Computed values

1. α-quartz O2Si, defect pair of a magnesium-on-silicon substitution and a nitrogen-on-oxygen substitution, charge +1, spin 1, about C1 symmetry, nucleus: O with 2 Si at 1.59 to 1.63 Å, 2.79 Å from the atom with the most spin: HSE06 isotropic ¹⁷O hyperfine coupling a -7.87 MHz, axial ¹⁷O hyperfine coupling b (A∥ = a + 2b) -2.03 MHz, quadrupole coupling eQVzz/h of ¹⁷O -5.73 MHz, field-gradient asymmetry η 0.11, net spin on the atom (in its Voronoi cell) 0.022 electrons, net s spin on the atom (in its PAW sphere) 0.002 electrons
2. bare a-HfO2, reaction [C4H9S]* + MoCl5 → Cl* + [C4H9S]MoCl4 at a full inhibitor layer of butanethiol (bound by BuSH → C4H9S* + H*; 0.8 per nm²), 1.19 nm² of surface per supercell: rev-vdW-DF2//r2SCAN+rVV10 (remark: not checked against measurements; one patch of a glass that a learned potential made) transition-state energy (relative to the separated reactants) -1.18 eV, activation barrier (from the adsorbed state) 1.12 eV, reaction energy (from the separated reactants to the adsorbed products) -1.88 eV, reaction energy (from the separated reactants to the separated products) -0.87 eV
3. N(CH3)3 adsorbed on Ni-terminated δ-Ni2Si(100) (axes b < a < c): RPBE//rev-vdW-DF2 (remark: the same calculation in rev-vdW-DF2 missed its lab check) adsorption energy (negative if bound) -0.58 eV, formation energy (against CH4(g), NH3(g) and H2(g)) 2.59 eV
4. lone Ga ad-atom directly on GaN(10-10), with no layer in between: transition-state theory on PBEsol with r2SCAN+rVV10's prefactor (remark: the same calculation in r2SCAN+rVV10 missed its lab check on barriers; the prefactor is assumed, and may be tenfold off) rate per path of hopping in the easiest direction (25 °C) 3.1e+07 s⁻¹, rate per path of hopping in the easiest direction (100 °C) 3.3e+08 s⁻¹, rate per path of hopping in the easiest direction (250 °C) 4.8e+09 s⁻¹, rate per path of hopping in the easiest direction (400 °C) 2.1e+10 s⁻¹
5. wurtzite AlN doped with 16.7% Y on the cation sites, biaxially strained (0%) (0001) film, single Al40Y8N48 SQS, coherent polarization reversal through the layered hexagonal phase: r2SCAN (remark: the same calculation in r2SCAN+rVV10 missed its lab check; real films switch at far lower fields) intrinsic coercive field from the path's steepest slope (forward) 34.0 MV/cm, intrinsic coercive field from the path's steepest slope (backward) 33.4 MV/cm
6. OH-terminated amorphous Ta2O5 (4.7 OH nm⁻²), reaction HfCp2Cl2 → Hf(C5H5)2Cl* + Cl* (HfCp2Cl2 = dichlorobis(cyclopentadienyl)hafnium), at a gas pressure of 10 Pa, in a 1.27 nm² simulation cell: transition-state theory on HSE06-D3(BJ)//r2SCAN+rVV10 (remark: r2SCAN+rVV10 missed its lab check on sticking probabilities; one patch of a glass that a learned potential made; the slab has a lower form) log10 of the rate constant of the reaction from the adsorbed state in s⁻¹ (250 °C) 5.9
7. CH adsorbed on Rh(111) precovered with 6.0 I per nm², 1.01 nm² cell: rev-vdW-DF2 net Bader charge on the adsorbate -0.26 e, work function change on adsorption -0.02 eV, highest harmonic wavenumber of the adsorbate 2960 cm-1
8. tetragonal Si2W [I4/mmm], randomly distributed B_Si substitutional defects, c = 12.2/100 per lattice site, or 18% relative to Si sites only: r2SCAN on PBEsol geometries density of states at the Fermi level 0.26 states/(eV atom)
9. Ru(0001) (clean surface), N atom (bonded to 2 C and Hf, and to Ru of the surface; one of 3 alike) of intact adsorbed Hf(NMe2)4, 0.99 nm⁻² coverage: r2SCAN ΔSCF on r2SCAN+rVV10 geometries (remark: not checked against measurements) core-level N 1s binding-energy shift (relative to N bonded to 2 C and Hf in gaseous Hf(NMe2)4, after adding the adsorbate-free surface's work function) 0.78 eV, initial-state part of the N 1s shift (relative to N bonded to 2 C and Hf in gaseous Hf(NMe2)4, after adding the adsorbate-free surface's work function) 3.07 eV, final-state (screening) part of the N 1s shift (relative to N bonded to 2 C and Hf in gaseous Hf(NMe2)4, after adding the adsorbate-free surface's work function) -2.29 eV
10. CO2(ads) → CO(ads) + O(ads) on RhAl(110) with mixed Al/Rh termination: harmonic transition-state theory on RPBE//rev-vdW-DF2 log10 of the backward rate constant in s⁻¹ (300 °C, per site at unit coverages) -1.8, log10 of the reaction probability per collision from the gas (300 °C) -8.9
11. OH-terminated amorphous Al2O3 (7.2 OH nm⁻²), reaction [C5H7O2]* + Mo(cht)(CO)3 → [C5H7O2]Mo(cht)(CO)2* + CO (Mo(cht)(CO)3 = tricarbonyl(cycloheptatriene)molybdenum) at a full inhibitor layer of acetylacetone (enol) (bound by Hacac + OH* → C5H7O2* + H2O; 3.6 per nm²), less one molecule per cell,, at a gas pressure of 10 Pa, in a 1.11 nm² simulation cell: transition-state theory on optB88-vdW//r2SCAN+rVV10 (remark: not checked against measurements; a lower path may exist; from a constrained structure, not a true saddle; one patch of a glass that a learned potential made; the slab has a lower form; the top may be a constrained point on the way into the layer; with estimated vibrations) log10 of the net rate per site in s⁻¹, ignoring competing reactions (150 °C) -25.0, log10 of the net rate per site in s⁻¹, ignoring competing reactions (250 °C) -20.7, log10 of the net rate per site in s⁻¹, ignoring competing reactions (350 °C) -17.7
12. MgSiO3 in the amorphous state, reaction Si-O + HF → Si-F + H-O of one molecule with one Si-O bond, at one 1.61 Å bond picked as typical, with the attacked Si bonded to 4 O, and the leaving O to 2 Si and 1 Mg at angles of 126° and 130° to the bond, in the product: r2SCAN+rVV10 (remark: a learned potential made the glass; other bonds change too; the attacked bond doesn't fully break) distance from the attacked Si to the leaving O 1.80 Å, distance from the attacked Si to the molecule's F 1.67 Å, distance from the molecule's F to the transferred H 3.15 Å, distance from the leaving O to the transferred H 0.97 Å
13. Ca/Zr co-substituted wurtzite AlN with cation-site fractions of 8.33% Ca and 8.33% Zr, (0001) thin film under -3% biaxial strain, one quasirandom Al40Ca4Zr4N48 supercell: r2SCAN+rVV10 volume per cation site 21.63 Å³, c/a ratio 1.660, mean internal parameter u 0.3762, mean in-plane stress (positive if tensile) -12.3 GPa
14. unmodified molybdenum (110), ordered monolayer of the carboxylic acid C7H6O2 (R-COOH → RCOO* + ½ H2, R = phenyl), molecules packed at 3.58 per nm², 1 to a cell: optB88-vdW on rev-vdW-DF2 geometries (remark: this kind of calculation missed its lab check; such changes were mostly too negative; noisy by about 0.05 eV; a carboxylate has bent over, and binds through its carbon too) change in work function on coating -0.74 eV
15. amorphous phase of In-Ga-Zn-O with 1:1:4 cation stoichiometry, Zn atom (bonded to 4 O at 1.90 to 2.02 Å), pristine, quenched model 1: HSE06 on r2SCAN geometries (remark: such values missed their lab check; a learned potential made the glass) quadrupole coupling C_Q of ⁶⁷Zn -18.6 MHz
16. reaction SiH3Cl* → SiH3* + Cl* on Si-terminated NiSi2(111) precovered with 3.3 (EtCp) per nm², slab area 1.54 × 10⁻¹⁴ cm² per cell: harmonic transition-state theory on r2SCAN+rVV10//rev-vdW-DF2 (remark: the same calculation in rev-vdW-DF2 missed its lab check on clean surfaces' barriers; the layer has a lower arrangement that the search missed; the barrier may be too high, as the path starts above the reactants' lowest state; the surface itself rearranges; the search may have missed a lower arrangement of the layer) log10 of the forward rate constant in s⁻¹ (200 °C) -5.0, log10 of the forward rate constant in s⁻¹ (300 °C) -2.1, log10 of the forward rate constant in s⁻¹ (400 °C) -0.1, log10 of the reaction probability per collision from the gas (300 °C, if the layer doesn't block it) -14.9
17. beta-Si3N4 [P63/m], C on Si's site next to C on Si's site, charge -1, spin 1/2, about C1 symmetry, nucleus: N with 1 C at 1.45 Å and 2 Si at 1.75 to 1.77 Å, 1.45 Å from the atom with the most spin: PBEsol on HSE06 geometries (remark: this charge is never the stable one) isotropic ¹⁴N hyperfine coupling a 2.92 MHz, axial ¹⁴N hyperfine coupling b (A∥ = a + 2b) 4.36 MHz, quadrupole coupling eQVzz/h of ¹⁴N -3.00 MHz, net spin on the atom (in its Voronoi cell) 0.090 electrons
18. Br-terminated Si(100)-(2×1), one Br per dimer atom, etch step (*Si)2(*SiBr)SiBr + H(g) → Si-H-Si, with the radical bridging the two atoms whose bond has parted (H• breaking the Si-Si back bond), periodic surface cell, 1.18 nm² in area: RPBE//r2SCAN+rVV10 (remark: r2SCAN+rVV10 missed its lab check on barriers; semilocal DFT tends to lower or remove radicals' barriers; the saddle covers only a later part of the step; the saddle covers only part of the step) reverse barrier 0.32 eV
19. TiI2 adsorbed on Si-terminated C49-TiSi2(021) (axes a < c < b): r2SCAN+rVV10//rev-vdW-DF2 (remark: the same calculation in rev-vdW-DF2 missed its lab check) formation energy (against Ti(s), HI(g) and H2(g)) -4.38 eV
20. 4H-CSi, defect pair of a carbon interstitial and the oxygen interstitial, 4H polytype, charge 0, C1 symmetry, atom: the defect's C, with 2 C and 2 Si as neighbours: r2SCAN on-site force constant (stiffest axis, with all other atoms held) 53.2 eV/Å², on-site force constant (middle axis, with all other atoms held) 31.1 eV/Å², on-site force constant (softest axis, with all other atoms held) 13.5 eV/Å²
21. clean TiN(100), reaction Mo(C6H6)2 → C12H11Mo* + H* (by C-H scission, on the surface's metal atoms) at a full inhibitor layer of butanethiol (bound by BuSH → C4H9S* + ½ H2; 5.6 per nm²), at a gas pressure of 10 Pa, in a 1.78 nm² simulation cell: transition-state theory on r2SCAN+rVV10 (remark: not checked against measurements; from a constrained structure, not a true saddle; its electronic state is in doubt; the inhibitors move aside, over an unknown barrier; the reference layer relaxed to a lower form; with estimated vibrations) log10 of the prefactor of the reaction from the adsorbed state in s⁻¹ (250 °C) 12.7, log10 of the rate constant of the reaction from the adsorbed state in s⁻¹ (250 °C) -53.3
22. lone iridium adatom at an A step on Ir(111) whose edge has zinc in every second site: PBEsol (remark: the same calculation in r2SCAN+rVV10 missed its lab check on barriers; the adatom is metastable, as it's lower once it enters or rearranges the surface; the added element's arrangement is assumed) hopping barrier on the upper terrace 0.531 eV, hopping barrier along the step's foot 1.449 eV, barrier for descending the step by a hop, from its upper edge 1.142 eV, Ehrlich-Schwoebel barrier by a hop (descent saddle less terrace saddle) 0.456 eV, barrier for descending the step by exchange, from its upper edge 0.065 eV, Ehrlich-Schwoebel barrier by exchange (descent saddle less terrace saddle) -0.621 eV
23. hydrogenated amorphous silicon carbide (SiC:H) with 42% H (modelled as Si40C44H60), reaction Si-H + NH3 → Si-NH2 + H2 of one molecule with one Si-H bond, at one 1.5 Å bond picked for a low product, with the attacked Si bonded to 1 H and 3 C, and the leaving H to 1 Si: PBE0-D3(BJ) on r2SCAN+rVV10 geometries (remark: the same calculation in r2SCAN+rVV10 missed its lab check on reaction energies; the glass is a bond-switching model) reaction energy (from the free gas and the empty glass, with the by-product removed to the gas, negative if favourable) -0.39 eV
24. trigonal Al3Pt2 [P-3m1], aluminum vacancy defect, Al(2d) site: RPBE + dilute-defect thermodynamics (remark: not checked against measurements) effective formation energy at low temperature (stoichiometric crystal) 1.84 eV